Relaxed structures from a DFT study of interstitial O near the interface of amorphous HfO2 on amorphous InGa3Zn2O8

They can include metastable forms and reference structures, such as a clean host or a free molecule. Learned potentials proposed many of the starting structures, and made any amorphous part.

A periodic cell (Ga30Hf40In10O161Zn20, charge +2), relaxed in r2SCAN:
261
Lattice="11 0 0 0 11 0 0 0 25.96" pbc="T T T"
O 6.269 8.379 0.006
Ga 0.897 4.853 0.172
O 0.666 1.471 0.489
Ga 1.813 9.264 0.482
O 4.257 10.984 0.689
O 4.515 5.701 0.766
O 0.462 8.059 0.837
In 9.544 2.426 0.876
O 3.445 8.401 0.887
Zn 4.792 1.875 0.99
O 10.234 5.834 1.029
O 7.688 9.935 1.334
Zn 7.26 0.793 1.727
O 1.779 5.522 1.665
O 7.186 5.783 1.682
Zn 7.053 7.918 1.756
In 9.778 9.789 1.783
O 1.104 10.296 1.883
Ga 1.574 1.111 2.051
O 6.279 2.588 2.15
Zn 5.704 4.554 2.078
Ga 4.501 9.691 2.058
O 3.236 1.976 2.273
O 0.16 3.727 2.338
Ga 0.51 6.768 2.271
O 8.961 7.76 2.3
O 9.376 0.899 2.389
In 3.457 6.646 2.441
O 8.915 3.694 2.505
Ga 8.898 5.618 2.504
O 5.268 8.029 2.82
O 0.925 2.866 2.908
O 5.805 10.989 3.007
O 1.748 7.815 3.156
O 4.356 4.871 3.506
O 3.376 10.085 3.486
Zn 7.584 2.83 3.639
Zn 2.939 3.418 3.551
Ga 1.506 9.605 3.691
Zn 4.166 0.84 3.793
O 10.57 6.09 3.755
O 10.337 9.626 3.907
O 1.221 0.68 4.016
O 8.112 6.018 4.248
In 10.132 0.854 4.399
In 9.124 7.892 4.434
Ga 6.816 10.605 4.482
Ga 5.481 7.869 4.684
O 2.095 4.644 4.801
Ga 0.279 4.787 4.846
O 3.584 7.089 4.83
O 7.131 8.841 4.75
O 8.069 0.969 4.91
O 10.408 3.06 4.988
O 3.594 2.08 5.131
O 6.657 3.505 5.14
Ga 3.819 5.315 5.315
Ga 7.252 5.154 5.57
O 1.644 9.419 5.591
O 5.829 6.344 5.72
O 5.857 0.307 5.915
In 1.894 1.068 5.999
Ga 2.815 8.153 6.119
Zn 5.054 2.856 6.176
O 9.748 7.902 6.423
O 4.644 8.72 6.389
O 10.751 0.312 6.465
Zn 10.997 9.329 6.636
Ga 7.502 1.142 6.75
O 10.918 5.013 6.725
Ga 10.503 3.198 6.817
O 4.197 4.514 6.923
Ga 4.821 10.407 7.119
O 8.107 5.197 7.243
O 3.104 0.026 7.393
O 1.067 2.416 7.384
Zn 5.588 7.221 7.424
O 6.331 2.322 7.568
O 9.091 2.289 7.585
O 2.064 7.465 7.645
Ga 8.93 6.827 7.655
O 8.325 10.75 7.757
Zn 0.888 5.916 8.106
Ga 9.972 0.564 8.209
O 7.334 7.721 8.167
O 0.423 9.905 8.618
O 5.806 10.467 8.628
In 7.701 3.622 8.681
Ga 4.222 4.66 8.841
O 4.535 6.655 8.925
Ga 7.436 9.472 8.864
Ga 2.257 10.373 8.915
O 10.205 6.676 9.015
Zn 1.835 2.649 9.05
Zn 5.498 1.533 9.201
O 3.819 2.851 9.171
Ga 2.811 7.38 9.415
O 2.316 5.461 9.518
O 6.046 4.648 9.586
O 3.47 9.165 9.59
O 2.029 0.783 10.011
O 9.936 0.961 10.034
O 7.203 2.051 10.074
Ga 10.79 8.868 10.073
O 8.986 9.253 10.061
In 6.296 6.654 10.247
O 8.876 4.135 10.439
O 1.278 7.834 10.548
O 6.447 8.854 10.473
Ga 9.584 5.849 10.596
O 1.108 3.147 10.746
Ga 4.87 9.888 10.718
O 4.896 0.711 10.826
Ga 8.336 0.949 11.018
O 8.186 6.866 11.082
Zn 0.555 0.571 11.181
In 3.386 2.022 11.252
Ga 1.815 4.824 11.371
Zn 7.205 3.479 11.555
O 3.539 4.086 11.611
O 10.972 5.355 11.665
Ga 7.996 8.783 11.67
O 0.15 9.676 11.841
O 5.062 6.727 11.901
In 10.254 3.175 12.033
O 7.807 10.646 12.193
O 4.54 9.398 12.429
O 8.319 2.11 12.507
Ga 4.693 5.099 12.542
Ga 1.146 8.061 12.489
O 10.959 1.333 12.846
O 2.107 6.359 12.783
O 2.8 0.962 12.931
O 6.19 4.135 12.956
Zn 5.713 8.087 13.234
O 1.286 3.761 13.316
O 7.615 8.19 13.341
O 10.586 7.457 13.378
Zn 10.355 10.437 13.458
Zn 3.447 10.243 13.656
O 9.696 4.229 13.792
Hf 0.236 5.561 13.852
O 2.112 8.647 14.048
Hf 7.418 0.82 14.097
Hf 1.567 1.991 14.109
O 4.264 5.257 14.375
Zn 8.928 7.471 14.551
O 5.732 2.036 14.697
Hf 3.171 6.958 14.711
O 8.912 10.678 14.745
Hf 5.707 4.027 15.043
O 4.913 7.962 14.986
O 0.512 10.792 15.044
O 8.473 2.146 15.327
O 1.639 5.71 15.344
O 6.115 10.624 15.269
O 3.044 2.489 15.487
O 3.285 10.603 15.545
O 7.298 5.076 15.578
O 10.05 5.982 15.591
O 0.421 2.184 15.771
Hf 9.109 4.116 15.791
Hf 9.939 0.854 16.109
Hf 4.595 1.008 16.106
O 7.935 7.916 16.15
Hf 1.546 9.478 16.161
Hf 6.153 8.88 16.445
O 2.689 7.693 16.599
O 10.979 8.123 16.701
O 5.388 3.94 17.026
O 10.94 4.137 17.029
Hf 0.673 6.223 17.073
Hf 1.824 3.007 17.155
O 10.11 10.394 17.508
O 5.924 1.2 17.616
O 5.46 7.185 17.552
O 8.422 4.276 17.7
Hf 9.122 8.506 17.738
Hf 6.829 5.63 17.801
O 9.502 1.839 17.885
O 3.473 1.875 17.884
O 7.478 9.711 17.915
O 2.119 10.114 17.903
O 2.17 4.843 18.008
O 4.928 9.708 17.957
Hf 3.672 8.079 18.436
O 1.022 1.82 18.581
O 8.225 6.85 18.664
Hf 5.254 2.843 18.794
Hf 10.041 3.653 18.878
O 10.74 5.767 18.896
O 1.64 7.512 18.978
Hf 6.376 10.934 19.223
Hf 10.033 0.426 19.262
Hf 2.632 0.515 19.317
O 6.054 4.767 19.421
O 10.121 8.438 19.543
O 3.827 6.469 19.691
O 6.889 2.087 19.788
Hf 1.767 5.624 19.92
O 4.591 0.933 20.001
O 3.218 9.412 20.101
O 8.331 10.803 20.134
O 8.825 4.529 20.236
O 0.739 10.794 20.182
O 0.698 3.915 20.331
O 4.148 3.444 20.416
Hf 9.453 6.501 20.423
O 9.808 2.098 20.476
Hf 0.956 8.773 20.501
O 6.109 9.737 20.954
O 2.32 1.608 21.15
Hf 4.73 5.314 21.169
Hf 7.615 3.244 21.254
O 0.401 6.794 21.265
O 8.02 7.667 21.298
Hf 0.52 2.313 21.53
O 2.646 5.583 21.751
Hf 8.071 9.609 21.799
Hf 4.335 9.027 21.858
O 10.238 9.456 21.928
Hf 4.183 1.992 21.964
O 6.628 4.876 21.981
O 5.281 7.162 22.048
O 2.255 8.434 22.17
O 9.147 5.704 22.441
O 6.204 2.108 22.48
O 4.17 10.943 22.516
O 4.233 3.946 22.888
Hf 7.238 6.645 22.92
O 8.648 2.838 22.96
O 0.453 3.493 23.134
Hf 1.61 6.752 23.067
O 0.374 0.945 23.261
O 7.242 8.65 23.523
O 8.626 10.759 23.476
Hf 10.62 10.141 23.719
Hf 9.63 4.389 23.881
O 3.152 1.713 24.029
O 0.292 8.191 23.986
O 4.257 8.909 24.024
Hf 7.061 2.143 24.356
O 3.095 6.331 24.409
O 5.797 5.904 24.485
Hf 3.9 10.854 24.541
O 0.302 5.798 24.551
O 6.02 0.284 24.66
Hf 1.262 2.182 24.662
O 8.497 6.398 24.719
Hf 4.128 4.446 24.761
O 1.884 10.313 24.958
Hf 7.471 9.948 25.149
O 8.105 3.758 25.217
Hf 4.635 7.421 25.326
O 5.425 2.974 25.407
Hf 10.144 7.335 25.399
O 10.688 3.508 25.508
O 2.328 3.814 25.455
O 9.561 9.391 25.497
O 8.146 1.136 25.832
Zn 7.186 5.353 25.793

A periodic cell (Ga30Hf40In10O161Zn20), relaxed in r2SCAN:
261
Lattice="11 0 0 0 11 0 0 0 25.96" pbc="T T T"
Ga 0.88 4.738 0.319
O 0.558 1.333 0.403
Ga 1.783 9.361 0.554
O 4.359 10.917 0.659
O 4.504 5.7 0.802
O 0.285 8.291 0.926
O 3.392 8.424 0.917
Zn 4.808 1.838 0.96
In 9.627 2.424 1.028
O 10.21 5.843 1.015
O 7.703 9.931 1.279
O 1.774 5.879 1.427
Zn 7.265 0.792 1.726
O 7.185 5.833 1.703
Zn 7.071 7.938 1.759
In 9.775 9.783 1.817
Zn 5.676 4.603 2.039
O 1.184 10.425 1.964
Ga 1.497 1.308 2.062
O 0.814 3.171 2.07
Ga 4.509 9.706 2.079
O 3.284 1.839 2.233
O 6.131 2.663 2.193
Ga 0.443 6.878 2.245
O 9.332 0.854 2.447
O 8.966 7.794 2.377
O 8.886 3.693 2.529
Ga 8.892 5.574 2.547
In 3.4 6.718 2.468
O 5.285 8.059 2.801
O 5.849 0.015 3.014
O 1.44 3.821 3.208
O 1.668 7.881 3.2
Zn 3.286 3.309 3.475
Zn 7.504 2.935 3.6
O 4.247 4.949 3.595
O 3.417 10.054 3.56
O 10.56 6.023 3.673
Ga 1.495 9.68 3.71
Zn 4.172 0.81 3.826
O 1.175 0.909 4.018
O 10.354 9.68 3.969
O 8.119 6.026 4.3
In 10.112 0.912 4.449
Ga 0.403 4.625 4.517
In 9.119 7.903 4.484
Ga 6.828 10.643 4.518
Ga 5.474 7.919 4.678
O 3.596 7.184 4.777
O 7.132 8.873 4.769
O 8.072 0.991 4.967
O 3.61 2.136 5.127
O 10.367 3.181 5.086
O 6.609 3.542 5.14
Ga 3.756 5.416 5.4
O 1.863 5.107 5.577
Ga 7.198 5.188 5.599
O 1.654 9.535 5.605
O 5.782 6.389 5.713
O 5.826 0.352 5.918
In 1.866 1.196 6.016
Ga 2.837 8.252 6.07
Zn 5.056 2.898 6.21
O 9.811 7.871 6.436
O 4.659 8.775 6.39
O 10.795 0.381 6.52
Zn 10.99 9.363 6.632
Ga 7.492 1.165 6.785
Ga 10.419 3.377 6.908
O 4.231 4.551 6.964
Ga 4.803 10.453 7.147
O 1.08 2.647 7.329
O 7.957 5.218 7.3
O 3.083 0.108 7.399
O 10.56 5.136 7.385
Zn 5.683 7.288 7.431
Zn 1.399 5.633 7.47
O 6.313 2.335 7.599
O 9.065 2.305 7.604
O 2.128 7.463 7.567
Ga 9.214 6.607 7.654
O 8.332 10.75 7.739
Ga 9.944 0.591 8.226
O 7.418 7.687 8.208
O 0.385 9.866 8.625
O 5.836 10.482 8.627
In 7.676 3.636 8.716
Ga 4.241 4.674 8.885
O 4.578 6.699 8.908
Ga 7.462 9.442 8.859
Ga 2.211 10.373 8.888
Zn 1.808 2.658 9.031
Zn 5.479 1.543 9.231
O 3.805 2.847 9.178
O 10.118 7.001 9.257
O 2.412 5.435 9.437
Ga 2.809 7.381 9.353
O 3.474 9.19 9.497
O 6.025 4.638 9.673
O 1.952 0.782 9.986
O 9.926 1.03 10.042
Ga 10.707 8.697 9.984
O 7.187 2.061 10.106
O 8.932 9.413 10.137
In 6.336 6.678 10.21
O 8.869 4.187 10.457
O 6.415 8.855 10.484
O 1.366 7.855 10.551
Ga 9.567 5.904 10.671
Ga 4.836 9.879 10.686
O 4.823 0.698 10.817
O 1.155 3.16 10.762
Ga 8.318 0.933 11.017
Zn 0.493 0.438 11.152
In 3.314 2.026 11.233
O 8.152 6.883 11.222
Ga 1.837 4.883 11.264
Zn 7.256 3.497 11.588
O 3.517 4.088 11.635
O 0 5.338 11.662
Ga 7.948 8.827 11.69
O 0.081 9.591 11.828
O 5.111 6.691 11.9
In 10.305 3.141 12.022
O 7.666 10.7 12.217
O 4.466 9.335 12.383
O 8.377 2.104 12.505
Ga 4.722 5.071 12.524
Ga 1.149 8.039 12.459
O 10.993 1.271 12.83
O 2.108 6.332 12.782
O 2.836 0.955 12.943
O 6.188 4.08 12.988
Zn 5.696 8.073 13.204
O 1.246 3.691 13.384
O 10.593 7.416 13.384
O 7.594 8.287 13.394
Zn 10.359 10.38 13.457
Zn 3.445 10.218 13.637
O 9.675 4.228 13.773
Hf 0.252 5.519 13.844
O 2.096 8.621 14.047
Hf 7.409 0.803 14.081
Hf 1.569 1.924 14.124
O 4.261 5.239 14.364
Zn 8.932 7.477 14.52
O 5.727 2.007 14.717
Hf 3.167 6.935 14.692
O 8.903 10.665 14.728
O 4.908 7.942 14.972
O 0.49 10.736 15.045
Hf 5.672 3.996 15.053
O 8.486 2.135 15.324
O 1.647 5.692 15.346
O 6.108 10.6 15.271
O 3.06 2.469 15.503
O 3.265 10.586 15.528
O 7.268 5.049 15.585
O 10.055 5.955 15.594
O 0.453 2.102 15.813
Hf 9.086 4.11 15.77
Hf 9.927 0.825 16.108
Hf 4.592 0.969 16.113
O 7.944 7.878 16.146
Hf 1.546 9.441 16.155
Hf 6.155 8.845 16.423
O 2.697 7.67 16.598
O 10.978 8.091 16.713
O 5.375 3.919 17.045
O 10.932 4.094 17.016
Hf 0.659 6.181 17.065
Hf 1.826 2.965 17.165
O 10.085 10.362 17.506
O 5.929 1.18 17.617
O 5.461 7.161 17.551
O 8.418 4.254 17.697
Hf 9.115 8.468 17.742
Hf 6.817 5.597 17.807
O 3.471 1.835 17.895
O 9.498 1.809 17.885
O 4.915 9.689 17.922
O 7.468 9.67 17.908
O 2.109 10.091 17.898
O 2.154 4.81 18.01
Hf 3.668 8.054 18.433
O 1.021 1.784 18.602
O 8.212 6.82 18.674
Hf 5.252 2.811 18.808
Hf 10.034 3.626 18.875
O 10.729 5.739 18.894
O 1.637 7.491 18.989
Hf 6.376 10.905 19.214
Hf 10.037 0.398 19.258
Hf 2.638 0.475 19.327
O 6.053 4.736 19.43
O 10.111 8.403 19.548
O 3.818 6.429 19.677
O 6.894 2.065 19.792
Hf 1.755 5.599 19.924
O 4.598 0.905 19.997
O 3.224 9.393 20.095
O 8.331 10.776 20.12
O 8.828 4.504 20.244
O 0.733 10.757 20.196
O 0.692 3.887 20.334
O 4.144 3.413 20.426
Hf 9.437 6.475 20.439
O 9.814 2.067 20.461
Hf 0.945 8.736 20.515
O 6.098 9.704 20.918
O 2.328 1.571 21.148
Hf 4.715 5.288 21.177
Hf 7.605 3.227 21.268
O 0.383 6.757 21.276
O 8.01 7.641 21.308
Hf 0.522 2.268 21.522
O 2.633 5.556 21.749
Hf 8.05 9.591 21.794
Hf 4.33 9 21.868
O 10.223 9.389 21.946
Hf 4.182 1.972 21.989
O 6.614 4.865 21.985
O 5.259 7.138 22.028
O 2.257 8.39 22.15
O 6.2 2.115 22.48
O 9.113 5.687 22.47
O 4.198 10.92 22.517
O 8.682 2.786 22.931
O 4.215 3.931 22.9
Hf 7.204 6.639 22.941
O 0.464 3.439 23.134
Hf 1.601 6.714 23.096
O 0.374 0.902 23.234
O 8.606 10.758 23.444
O 7.135 8.675 23.465
Hf 10.604 10.11 23.723
Hf 9.657 4.356 23.864
O 3.149 1.684 24.013
O 0.38 8.196 24.038
O 4.231 8.883 24.03
Hf 7.084 2.172 24.366
O 3.096 6.304 24.403
O 0.27 5.756 24.533
O 5.768 5.92 24.496
O 6.05 0.297 24.644
Hf 3.924 10.834 24.551
Hf 1.245 2.132 24.659
O 8.453 6.588 24.729
Hf 4.11 4.43 24.777
O 1.917 10.34 24.988
O 8.029 3.901 25.054
Hf 7.453 9.908 25.115
O 5.419 2.968 25.391
Hf 10.172 7.309 25.402
Hf 4.59 7.415 25.373
O 9.508 9.366 25.4
O 10.649 3.483 25.533
O 2.314 3.764 25.472
Zn 7.207 5.458 25.804
O 8.138 1.27 25.902
O 6.244 8.363 25.953

A periodic cell (Ga30Hf40In10O161Zn20), relaxed in r2SCAN:
261
Lattice="11 0 0 0 11 0 0 0 25.96" pbc="T T T"
O 1.485 1.268 0.236
Ga 0.852 4.731 0.379
Ga 1.763 9.317 0.517
O 4.279 10.962 0.65
O 4.507 5.72 0.748
O 0.364 8.145 0.842
O 3.409 8.436 0.897
Zn 4.715 1.88 0.992
In 9.305 2.57 0.99
O 10.196 5.791 1.008
O 7.635 9.875 1.283
O 1.785 5.769 1.597
Zn 7.186 0.741 1.715
O 7.151 5.862 1.697
Zn 7.035 7.932 1.75
In 9.73 9.789 1.786
O 1.009 10.356 1.903
Ga 1.585 1.161 2.049
O 6.192 2.622 2.111
Zn 5.667 4.593 2.053
Ga 4.47 9.725 2.063
O 0.123 2.356 2.334
Ga 0.45 6.881 2.258
O 8.984 7.78 2.347
O 9.158 0.83 2.376
O 3.255 1.954 2.358
O 0.846 3.642 2.364
Ga 8.857 5.641 2.546
In 3.42 6.723 2.464
O 8.805 3.767 2.621
O 5.229 8.062 2.83
O 5.791 0.002 3.02
O 1.668 7.915 3.178
Zn 3.013 3.425 3.53
O 4.326 4.94 3.505
O 3.345 10.102 3.487
Zn 7.436 2.881 3.625
O 10.555 6.005 3.656
Ga 1.453 9.684 3.745
Zn 4.141 0.837 3.85
O 10.288 9.703 3.951
O 1.236 0.714 4.083
Ga 0.353 4.417 4.071
In 10.131 0.974 4.303
O 8.107 6.088 4.303
In 9.095 7.955 4.478
Ga 6.832 10.65 4.487
Ga 5.431 7.918 4.693
O 2.033 4.542 4.821
O 3.499 7.1 4.839
O 7.101 8.878 4.755
O 8.071 1.02 4.918
O 10.444 3.096 4.992
O 3.606 2.089 5.188
O 6.577 3.553 5.157
Ga 3.721 5.325 5.316
Ga 7.18 5.204 5.56
O 1.622 9.435 5.639
O 5.766 6.393 5.705
O 5.857 0.33 5.92
In 1.865 1.173 6.046
Zn 5.016 2.902 6.225
Ga 2.779 8.162 6.152
O 9.767 7.933 6.441
O 4.621 8.747 6.385
O 10.783 0.4 6.507
Zn 10.958 9.413 6.65
Ga 7.492 1.195 6.733
Ga 10.502 3.431 6.796
O 4.141 4.56 6.938
Ga 4.811 10.435 7.125
O 1.072 2.629 7.347
O 7.933 5.248 7.27
O 10.564 5.184 7.279
O 3.099 0.079 7.409
Zn 5.694 7.277 7.415
O 9.094 2.388 7.518
O 6.317 2.351 7.58
Ga 9.143 6.658 7.609
O 2.111 7.444 7.7
O 8.33 10.819 7.749
Ga 9.939 0.706 8.173
O 7.437 7.704 8.194
Zn 0.973 5.92 8.253
O 0.444 9.858 8.63
O 5.835 10.468 8.618
In 7.705 3.652 8.668
Ga 7.488 9.471 8.837
Ga 4.239 4.693 8.855
O 4.599 6.691 8.906
Ga 2.242 10.369 8.903
Zn 1.818 2.681 9.036
Zn 5.505 1.554 9.2
O 3.812 2.88 9.174
O 10.241 6.943 9.188
Ga 2.899 7.423 9.451
O 6.046 4.647 9.645
O 2.409 5.493 9.597
O 3.517 9.213 9.563
O 1.995 0.797 9.988
O 9.945 1.053 10.008
Ga 10.758 8.736 9.987
O 7.223 2.076 10.063
O 8.979 9.378 10.097
In 6.358 6.682 10.205
O 8.897 4.197 10.418
O 6.461 8.867 10.469
O 1.382 7.882 10.582
Ga 9.597 5.903 10.652
Ga 4.904 9.917 10.695
O 4.893 0.738 10.816
O 1.159 3.175 10.761
Ga 8.345 0.959 10.997
Zn 0.513 0.477 11.131
In 3.354 2.021 11.229
O 8.197 6.903 11.157
Ga 1.87 4.837 11.418
Zn 7.24 3.5 11.533
O 3.573 4.061 11.675
O 0.003 5.361 11.675
Ga 7.994 8.839 11.668
O 0.099 9.631 11.831
O 5.108 6.723 11.876
In 10.291 3.17 12.002
O 7.731 10.704 12.191
O 4.549 9.399 12.401
O 8.37 2.129 12.482
Ga 4.765 5.097 12.522
Ga 1.159 8.071 12.479
O 10.995 1.31 12.808
O 2.127 6.351 12.805
O 2.828 0.959 12.934
O 6.255 4.14 12.968
Zn 5.728 8.092 13.207
O 1.299 3.752 13.324
O 10.61 7.447 13.395
O 7.63 8.268 13.357
Zn 10.381 10.425 13.453
Zn 3.476 10.239 13.645
O 9.716 4.22 13.784
Hf 0.25 5.553 13.859
O 2.129 8.643 14.043
Hf 7.419 0.815 14.075
Hf 1.57 1.971 14.092
O 4.299 5.256 14.361
Zn 8.942 7.494 14.534
O 5.73 2.027 14.678
Hf 3.187 6.94 14.698
O 8.925 10.685 14.72
Hf 5.727 4.018 15.032
O 4.924 7.959 14.964
O 0.523 10.782 15.044
O 8.474 2.144 15.318
O 1.655 5.695 15.349
O 6.134 10.621 15.268
O 3.038 2.469 15.487
O 3.308 10.591 15.537
O 7.309 5.075 15.574
O 10.062 5.973 15.594
O 0.412 2.177 15.749
Hf 9.119 4.111 15.778
Hf 9.939 0.847 16.102
Hf 4.604 1.007 16.102
O 7.944 7.905 16.14
Hf 1.564 9.459 16.144
Hf 6.157 8.867 16.437
O 2.703 7.678 16.588
O 10.991 8.115 16.694
O 5.398 3.904 17.009
O 10.942 4.116 17.024
Hf 1.821 2.984 17.147
Hf 0.682 6.211 17.075
O 5.46 7.166 17.533
O 10.097 10.378 17.497
O 5.931 1.178 17.614
O 8.42 4.257 17.686
Hf 9.126 8.484 17.739
Hf 6.83 5.617 17.794
O 9.494 1.819 17.882
O 3.478 1.861 17.882
O 7.479 9.682 17.914
O 2.139 10.089 17.884
O 2.174 4.822 17.993
O 4.935 9.682 17.957
Hf 3.667 8.06 18.433
O 1.015 1.766 18.542
O 8.22 6.829 18.659
Hf 5.264 2.825 18.795
Hf 10.029 3.631 18.869
O 10.726 5.747 18.878
O 1.631 7.485 18.96
Hf 6.38 10.91 19.23
Hf 10.046 0.403 19.253
Hf 2.637 0.489 19.312
O 6.037 4.761 19.397
O 10.12 8.411 19.537
O 3.815 6.451 19.685
O 6.895 2.075 19.797
Hf 1.76 5.597 19.912
O 4.597 0.903 19.988
O 3.208 9.385 20.095
O 8.341 10.783 20.12
O 8.817 4.5 20.228
O 0.751 10.759 20.157
O 0.697 3.877 20.276
O 4.149 3.422 20.401
Hf 9.451 6.459 20.429
O 9.802 2.071 20.481
Hf 0.956 8.741 20.513
O 6.12 9.713 20.95
O 2.311 1.608 21.114
Hf 4.723 5.288 21.168
O 0.389 6.748 21.246
Hf 7.628 3.212 21.291
O 8.046 7.632 21.301
Hf 0.507 2.3 21.531
O 2.623 5.535 21.737
Hf 8.099 9.584 21.794
Hf 4.333 8.99 21.863
O 10.276 9.446 21.906
Hf 4.185 1.967 21.96
O 6.628 4.851 21.962
O 5.293 7.131 22.021
O 2.252 8.363 22.16
O 6.199 2.087 22.469
O 9.137 5.636 22.461
O 4.134 10.905 22.487
O 4.245 3.954 22.872
Hf 7.233 6.618 22.925
O 8.609 2.832 23.027
O 0.386 3.547 23.07
Hf 1.577 6.682 23.084
O 0.402 0.943 23.252
O 8.655 10.735 23.442
O 7.253 8.631 23.489
Hf 10.664 10.109 23.718
O 3.212 1.719 23.913
Hf 9.65 4.372 23.946
O 0.218 8.096 23.919
O 4.308 8.903 24.001
Hf 7.014 2.131 24.381
O 3.117 6.358 24.352
O 5.798 5.907 24.472
Hf 3.841 10.826 24.526
O 6.003 0.263 24.6
Hf 1.357 2.247 24.603
O 0.286 5.722 24.613
O 8.479 6.384 24.717
Hf 4.134 4.477 24.751
O 1.875 10.059 24.822
Hf 7.462 9.932 25.114
O 8.113 3.752 25.317
O 5.394 2.971 25.389
O 2.332 3.904 25.432
Hf 10.138 7.293 25.395
Hf 4.608 7.429 25.353
O 9.551 9.388 25.455
O 10.725 3.324 25.602
O 8.085 1.125 25.834
Zn 7.169 5.38 25.817
O 6.274 8.339 25.912
